Within r2SCAN+U, Ba4MnSn3O12 (Im-3m) is found to have an electrons per atom (filled shells, Sn 5p) of 0.9, a band centre from the valence band top (filled shells, Sn 5p) of -4.29 eV, an electrons per atom (filled shells, O 2p) of 5.2 and a band centre from the valence band top (filled shells, O 2p) of -1.95 eV. Within r²SCAN, orthorhombic Cu6Au5Zn (Immm, no. 71) is found to have an electrons per atom (filled shells, Cu 3d) of 9.8, a band centre from the Fermi level (filled shells, Cu 3d) of -2.66 eV, an electrons per atom (filled shells, Au 5d) of 9.8, a band centre from the Fermi level (filled shells, Au 5d) of -4.97 eV, an electrons per atom (filled shells, Zn 3d) of 10 and a band centre from the Fermi level (filled shells, Zn 3d) of -7.73 eV. orthorhombic strontium bismuth tantalum oxide (SrBi2Ta2O9) (Cmc21, no. 36) was studied in r2SCAN+rVV10, where its electrons per atom (filled shells, Bi 6s) equals 1.6, its band centre from the valence band top (filled shells, Bi 6s) equals -8.39 eV, its electrons per atom (filled shells, Bi 6p) equals 1.4, its band centre from the valence band top (filled shells, Bi 6p) equals -3.50 eV, its electrons per atom (filled shells, Ta 5d) equals 2.3 and its band centre from the valence band top (filled shells, Ta 5d) equals -3.70 eV. Within r2SCAN+U, tetragonal Ba2HoCu3O6 (P4/mmm, no. 123) is found to have an electrons per atom (filled shells, Ba 5p) of 5.9, a band centre from the valence band top (filled shells, Ba 5p) of -11.43 eV, an electrons per atom (filled shells, Ho 5d) of 1.2, a band centre from the valence band top (filled shells, Ho 5d) of -3.72 eV, an electrons per atom (filled shells, Cu 3d) of 9.4 and a band centre from the valence band top (filled shells, Cu 3d) of -3.48 eV. Within r2SCAN+U+rVV10, monoclinic Mn(CO3)(SO4) (P21/m, no. 11) is found to have an electrons per atom (filled shells, Mn 3d) of 4.8, a band centre from the valence band top (filled shells, Mn 3d) of -4.34 eV, an electrons per atom (filled shells, C 2p) of 1.4, a band centre from the valence band top (filled shells, C 2p) of -5.21 eV, an electrons per atom (filled shells, S 3p) of 1.2 and a band centre from the valence band top (filled shells, S 3p) of -7.42 eV. trigonal Sn2Sb2Se5 (P-3m1, no. 164) was studied in r2SCAN+rVV10, where its electrons per atom (filled shells, Se 4p) equals 4.5 and its band centre from the valence band top (filled shells, Se 4p) equals -3.25 eV. Within r²SCAN, hexagonal MoCoP (P-62m, no. 189) is found to have an electrons per atom (filled shells, Mo 4d) of 5.5, a band centre from the Fermi level (filled shells, Mo 4d) of -3.08 eV, an electrons per atom (filled shells, Co 3d) of 7.9, a band centre from the Fermi level (filled shells, Co 3d) of -2.22 eV, an electrons per atom (filled shells, P 3p) of 3.5 and a band centre from the Fermi level (filled shells, P 3p) of -5.69 eV. triclinic C18H6F18N2 (P-1, no. 2) was studied in r2SCAN+rVV10, where its electrons per atom (filled shells, F 2p) equals 5.2 and its band centre from the valence band top (filled shells, F 2p) equals -5.75 eV. monoclinic Hf4Ni2Ga5 (P2/m, no. 10) was studied in r²SCAN, where its electrons per atom (filled shells, Ga 4p) equals 2.3 and its band centre from the Fermi level (filled shells, Ga 4p) equals -3.25 eV. tetragonal ScRuSn (P4/nmm, no. 129) was studied in r²SCAN, where its electrons per atom (filled shells, Sn 5p) equals 3.0 and its band centre from the Fermi level (filled shells, Sn 5p) equals -2.81 eV. SrMg3Rh (P21/m) was studied in r²SCAN, where its electrons per atom (filled shells, Rh 4d) equals 9.1 and its band centre from the Fermi level (filled shells, Rh 4d) equals -1.87 eV. trigonal Tl3CdNp2O9 (P-3m1, no. 164) was studied in r2SCAN+U, where its electrons per atom (filled shells, Tl 6s) equals 1.7, its band centre from the Fermi level (filled shells, Tl 6s) equals -2.74 eV, its electrons per atom (filled shells, Tl 6p) equals 0.5, its band centre from the Fermi level (filled shells, Tl 6p) equals -2.82 eV, its electrons per atom (filled shells, Cd 4d) equals 9.9 and its band centre from the Fermi level (filled shells, Cd 4d) equals -6.39 eV. Within r²SCAN, NiPd5Al6 (Immm) is found to have an electrons per atom (filled shells, Ni 3d) of 9.0, a band centre from the Fermi level (filled shells, Ni 3d) of -2.09 eV, an electrons per atom (filled shells, Pd 4d) of 9.4, a band centre from the Fermi level (filled shells, Pd 4d) of -4.21 eV, an electrons per atom (filled shells, Al 3p) of 2.2 and a band centre from the Fermi level (filled shells, Al 3p) of -4.38 eV. orthorhombic MgIr4B3 (Pmmm, no. 47) was studied in r²SCAN, where its electrons per atom (filled shells, Ir 5d) equals 7.9, its band centre from the Fermi level (filled shells, Ir 5d) equals -3.79 eV, its electrons per atom (filled shells, B 2p) equals 2.5 and its band centre from the Fermi level (filled shells, B 2p) equals -5.26 eV. Within r²SCAN, FeB-type NdPt is found to have an electrons per atom (filled shells, Nd 5d) of 2.1, a band centre from the Fermi level (filled shells, Nd 5d) of -2.67 eV, an electrons per atom (filled shells, Pt 5d) of 9.0 and a band centre from the Fermi level (filled shells, Pt 5d) of -3.30 eV. Within r²SCAN, hexagonal SrRh6Si4 (P-6m2, no. 187) is found to have an electrons per atom (filled shells, Rh 4d) of 8.4, a band centre from the Fermi level (filled shells, Rh 4d) of -2.85 eV, an electrons per atom (filled shells, Si 3p) of 2.7 and a band centre from the Fermi level (filled shells, Si 3p) of -4.18 eV. Within r2SCAN+rVV10, monoclinic C12H18N4O6 (P21/c, no. 14) is found to have an electrons per atom (filled shells, C 2p) of 2.6, a band centre from the valence band top (filled shells, C 2p) of -5.06 eV, an electrons per atom (filled shells, H 1s) of 0.6, a band centre from the valence band top (filled shells, H 1s) of -5.01 eV, an electrons per atom (filled shells, O 2p) of 4.4 and a band centre from the valence band top (filled shells, O 2p) of -4.62 eV. Within r²SCAN, tetragonal Ca2NiPt4Sn3 (P-4m2, no. 115) is found to have an electrons per atom (filled shells, Sn 5p) of 3.0 and a band centre from the Fermi level (filled shells, Sn 5p) of -3.71 eV. trigonal TiCrGaC (P-3m1, no. 164) was studied in r²SCAN, where its electrons per atom (filled shells, Ga 4p) equals 2.3, its band centre from the Fermi level (filled shells, Ga 4p) equals -2.85 eV, its electrons per atom (filled shells, C 2p) equals 3.3 and its band centre from the Fermi level (filled shells, C 2p) equals -3.93 eV. Within r²SCAN, hexagonal NiCu (P-6m2, no. 187) is found to have an electrons per atom (filled shells, Ni 3d) of 8.9, a band centre from the Fermi level (filled shells, Ni 3d) of -1.67 eV, an electrons per atom (filled shells, Cu 3d) of 9.8 and a band centre from the Fermi level (filled shells, Cu 3d) of -2.92 eV. triclinic C10H24CdCl2N4S2 (P-1, no. 2) was studied in r2SCAN+rVV10, where its electrons per atom (filled shells, C 2p) equals 2.8, its band centre from the valence band top (filled shells, C 2p) equals -4.29 eV, its electrons per atom (filled shells, S 3p) equals 4.3, its band centre from the valence band top (filled shells, S 3p) equals -1.88 eV, its electrons per atom (filled shells, Cl 3p) equals 5.7 and its band centre from the valence band top (filled shells, Cl 3p) equals -1.62 eV. Within r2SCAN+rVV10, tetragonal ordered Ca4Sb2.5P0.5 (I-4, no. 82) is found to have an electrons per atom (filled shells, Sb 5s) of 1.8, a band centre from the Fermi level (filled shells, Sb 5s) of -8.30 eV, an electrons per atom (filled shells, Sb 5p) of 4.7, a band centre from the Fermi level (filled shells, Sb 5p) of -1.36 eV, an electrons per atom (filled shells, P 3p) of 4.9 and a band centre from the Fermi level (filled shells, P 3p) of -1.34 eV. orthorhombic Ti8FeGa2 (Immm, no. 71) was studied in r²SCAN, where its electrons per atom (filled shells, Ga 4p) equals 2.8 and its band centre from the Fermi level (filled shells, Ga 4p) equals -2.50 eV. monoclinic Gd3Si2O6Cl5 (C2/m, no. 12) was studied in r²SCAN, where its electrons per atom (filled shells, Gd 5d) equals 1.2, its band centre from the valence band top (filled shells, Gd 5d) equals -2.13 eV, its electrons per atom (filled shells, Gd 4f) equals 7.1, its band centre from the valence band top (filled shells, Gd 4f) equals -2.79 eV, its electrons per atom (filled shells, Si 3p) equals 0.9 and its band centre from the valence band top (filled shells, Si 3p) equals -4.40 eV. tetragonal TiRhPdSn (I-4m2, no. 119) was studied in r²SCAN, where its electrons per atom (filled shells, Sn 5s) equals 1.3, its band centre from the Fermi level (filled shells, Sn 5s) equals -8.77 eV, its electrons per atom (filled shells, Sn 5p) equals 3.0 and its band centre from the Fermi level (filled shells, Sn 5p) equals -4.04 eV. CsK3Mg2Sn2 (Pm) was studied in r²SCAN, where its electrons per atom (filled shells, Cs 5p) equals 6.0, its band centre from the valence band top (filled shells, Cs 5p) equals -9.78 eV, its electrons per atom (filled shells, K 3p) equals 6.0, its band centre from the valence band top (filled shells, K 3p) equals -15.28 eV, its electrons per atom (filled shells, Sn 5s) equals 1.7 and its band centre from the valence band top (filled shells, Sn 5s) equals -6.39 eV. CsSc(SeO3)2 (Pnma) was studied in r²SCAN, where its electrons per atom (filled shells, Cs 5p) equals 6.0, its band centre from the valence band top (filled shells, Cs 5p) equals -6.08 eV, its electrons per atom (filled shells, Sc 3d) equals 1.2, its band centre from the valence band top (filled shells, Sc 3d) equals -2.93 eV, its electrons per atom (filled shells, Se 4p) equals 2.1 and its band centre from the valence band top (filled shells, Se 4p) equals -4.54 eV. tetragonal ScRhGa5 (P4/mmm, no. 123) was studied in r²SCAN, where its electrons per atom (filled shells, Sc 3d) equals 2.1, its band centre from the Fermi level (filled shells, Sc 3d) equals -2.41 eV, its electrons per atom (filled shells, Rh 4d) equals 8.4, its band centre from the Fermi level (filled shells, Rh 4d) equals -3.30 eV, its electrons per atom (filled shells, Ga 4s) equals 1.1 and its band centre from the Fermi level (filled shells, Ga 4s) equals -6.84 eV. CaLaAg4 (F-43m) was studied in r²SCAN, where its electrons per atom (filled shells, La 5d) equals 2.6, its band centre from the Fermi level (filled shells, La 5d) equals -1.82 eV, its electrons per atom (filled shells, La 4f) equals 0.1, its band centre from the Fermi level (filled shells, La 4f) equals -2.00 eV, its electrons per atom (filled shells, Ag 4d) equals 9.8 and its band centre from the Fermi level (filled shells, Ag 4d) equals -4.90 eV. Within r²SCAN, hexagonal Mg3AuAl3Si2 (P-62m, no. 189) is found to have an electrons per atom (filled shells, Au 5d) of 9.6, a band centre from the Fermi level (filled shells, Au 5d) of -6.50 eV, an electrons per atom (filled shells, Al 3p) of 2.6, a band centre from the Fermi level (filled shells, Al 3p) of -4.50 eV, an electrons per atom (filled shells, Si 3p) of 3.7 and a band centre from the Fermi level (filled shells, Si 3p) of -3.40 eV. monoclinic CaLaCuFeO6 (Pc, no. 7) was studied in r2SCAN+U, where its electrons per atom (filled shells, Fe 3d) equals 5.6, its band centre from the Fermi level (filled shells, Fe 3d) equals -5.65 eV, its electrons per atom (filled shells, O 2p) equals 5.0 and its band centre from the Fermi level (filled shells, O 2p) equals -2.49 eV. Within r²SCAN, rhombohedral LaPdAgIn (R3m, no. 160) is found to have an electrons per atom (filled shells, La 5d) of 2.1, a band centre from the Fermi level (filled shells, La 5d) of -2.23 eV, an electrons per atom (filled shells, La 4f) of 0.2, a band centre from the Fermi level (filled shells, La 4f) of -2.04 eV, an electrons per atom (filled shells, Pd 4d) of 9.3 and a band centre from the Fermi level (filled shells, Pd 4d) of -3.00 eV.